Calculated properties

Q: What does GFN1-xTB (tight binding) give for substitutional aluminum on the silicon site (next to 3 C) in Si$_3$C [R3m] (1 in every 21 substituted)?
A: The average DOS within approximately ±0.4 eV of the Fermi level is 0.168 states/eV per atom.

Task: estimate the PBEsol result for Ru2NiAl3 [Cmmm].
Answer: average DOS within approximately ±0.4 eV of the Fermi level 0.313 states/eV per atom

Q: What does r2SCAN give for ThCr2Si2-type BaRh$_2$As$_2$?
A: The average DOS within approximately ±0.4 eV of the Fermi level is 0.599 states/eV per atom.

Task: estimate the r2SCAN result for neutral interstitial selenium in PdSe$_2$ [Pbca] (supercell of 24 atoms).
Answer: average DOS within approximately ±0.4 eV of the Fermi level 0.501 states/eV per atom